{"compound": "Pd2Au3In2", "space_group": "C2/m", "method": "MACE-MPA-0 (machine-learned potential)", "B_0 [GPa]": 105}
{"compound": "HfSn4S4Se6", "space_group": "P3m1", "method": "PET-OMat-S+D3(BJ) (machine-learned potential)", "B_0 [GPa]": 31}
{"compound": "Ni4In", "space_group": "Imma", "method": "PET-OMat-S (machine-learned potential)", "B_0 [GPa]": 161}
{"compound": "Mg2RuAl", "space_group": "P63/mmc", "method": "PET-OMAD-S (machine-learned potential)", "B_0 [GPa]": 87}
{"compound": "NaIn3Sb2Te2", "space_group": "P-4m2", "method": "PET-MAD-S 1.6 (machine-learned potential)", "B_0 [GPa]": 31}
{"compound": "Fe3Co4Pd3", "space_group": "P3m1", "method": "MACE-MPA-0 (machine-learned potential)", "B_0 [GPa]": 162}
{"compound": "TiAuTl2", "space_group": "P4/mmm", "method": "MACE-MPA-0 (machine-learned potential)", "B_0 [GPa]": 69}
{"compound": "Ta7W", "space_group": "Cmmm", "method": "EAM (force field)", "B_0 [GPa]": 204}
{"compound": "HfPd2In", "space_group": "P4/mmm", "method": "PET-OMat-S (machine-learned potential)", "B_0 [GPa]": 132}
{"compound": "NiCu", "space_group": "Pm-3m", "method": "DFT-PBEsol", "remark": "doubtful: the cell is unstable against strain in DFT", "B_0 [GPa]": 194}
{"compound": "AgIn5", "space_group": "P4/mmm", "method": "PET-OMAD-S (machine-learned potential)", "B_0 [GPa]": 46}
{"compound": "IrCu12Ga3", "space_group": "P4/mmm", "method": "SevenNet-0 (machine-learned potential)", "B_0 [GPa]": 123}
{"compound": "MnAl2GeO6", "space_group": "R3", "system": "with the lattice vectors of MnAl2SnO6", "method": "MACE-MPA-0 (machine-learned potential)", "B_0 [GPa]": 149}
{"compound": "WCo2Ni", "space_group": "P4/mmm", "method": "PET-OMat-S (machine-learned potential)", "B_0 [GPa]": 248}
{"compound": "Heusler MgNi2Sb", "method": "PET-OMat-S (machine-learned potential)", "B_0 [GPa]": 112}
{"compound": "Cs2Eu2AsSb", "space_group": "P4mm", "method": "DFT (r2SCAN)", "B_0 [GPa]": 17}
{"compound": "Y2CI2", "space_group": "P-3m1", "method": "r2SCAN+D3(BJ)", "B_0 [GPa]": 37}
{"compound": "Ni6HfGe4", "space_group": "P-6m2", "method": "PET-OMat-S (machine-learned potential)", "B_0 [GPa]": 164}
{"compound": "Ag3LaAs2", "space_group": "P-3m1", "method": "DFT-PBEsol", "B_0 [GPa]": 91}
{"compound": "CoNi2Cu2", "space_group": "Imm2", "method": "MACE-MPA-0 (machine-learned potential)", "B_0 [GPa]": 166}
{"compound": "Ba2PtCuSb2", "space_group": "P-6m2", "method": "DFT-PBEsol", "B_0 [GPa]": 58}
{"compound": "SrPdSn3", "space_group": "I4mm", "method": "HSE12", "B_0 [GPa]": 65}
{"compound": "YBO2Se", "space_group": "Cmc21", "method": "MACE-MPA-0+D3(BJ) (machine-learned potential)", "B_0 [GPa]": 47}
{"compound": "SrPtAl2", "space_group": "P21/m", "system": "with the lattice vectors of SrFeAl2", "method": "PET-OMat-S (machine-learned potential)", "B_0 [GPa]": 80}